First-principles data

* BaFeP (P4/nmm), (100) surface, 13.3 Å film: r2SCAN E_surf 1.0 J m⁻²
* tetragonal SrGa₂O₄ (No. 122), neutral strontium self-interstitial, supercell size: 28 atoms: r2SCAN maximum atomic displacement in the host lattice 1.225 Å
* beta-ZnP₂ (No. 14), aluminum-on-phosphorus substitution (site 3 of 4), sublattice concentration 1/16: PBEsol calculated E_LUMO − E_HOMO 0.000 eV
* monoclinic LaY₅As₃P₃ (No. 8): r2SCAN average distance between As and its 6 nearest neighbours 2.927 Å, average distance between P and its 6 nearest neighbours 2.894 Å